First-principles data

Within PET-OMat-S (machine-learned potential), titanium iron silicide (TiFeSi) (P6$_3$/mmc) (remark: without LO-TO splitting) is found to have a top optical phonon of 386 cm⁻¹. ZrV$_6$Mn$_2$ intermetallic (C2/m) was studied in DFT (PBEsol) (remark: without LO-TO splitting), where its top optical phonon equals 304 cm⁻¹. Within DFT (PBEsol), Fe$_5$Cd intermetallic (Cmmm) (remark: without LO-TO splitting) is found to have a top optical phonon of 327 cm⁻¹. B2 W$_{0.5}$Mo$_{0.5}$ (Pm$\bar{3}$m) (+1% biaxial strain parallel to (001)) was studied in optB88-vdW (remark: without LO-TO splitting), where its top optical phonon equals 168 cm⁻¹. Zr$_3$Pd$_2$Cu intermetallic (Cmmm) was studied in SevenNet-l3i5 (machine-learned potential) (remark: doubtful: it relaxed to a cell whose proportions differ from the given one's by over 8%; without LO-TO splitting), where its top optical phonon equals 177 cm⁻¹. YTiPt$_6$ intermetallic (P4/mmm) was studied in DFT (PBEsol) (remark: without LO-TO splitting), where its top optical phonon equals 242 cm⁻¹. Within EAM (force field), CoCu$_3$ intermetallic (Pm$\bar{3}$m) (remark: without LO-TO splitting) is found to have a top optical phonon of 289 cm⁻¹. ordered PbPtS$_{0.5}$Se$_{1.5}$ (P4mm) was studied in PET-OMAD-S (machine-learned potential) (remark: without LO-TO splitting), where its top optical phonon equals 317 cm⁻¹. Within PET-OMat-S (machine-learned potential), Li3AsSSe3 (Cm) (remark: without LO-TO splitting) is found to have a top optical phonon of 387 cm⁻¹. Within DFT (r2SCAN), magnesium molybdenum oxide (MgMoO$_4$) (I4$_1$/a) (remark: without LO-TO splitting) is found to have a top optical phonon of 869 cm⁻¹. potassium scandium thallium bromide (K$_2$ScTlBr$_6$) (R3) was studied in PET-MAD-S 1.6+D3(BJ) (machine-learned potential) (remark: without LO-TO splitting), where its top optical phonon equals 266 cm⁻¹. Al5N2P2As (I-4m2) was studied in PET-OMat-S (machine-learned potential) (remark: without LO-TO splitting), where its top optical phonon equals 548 cm⁻¹.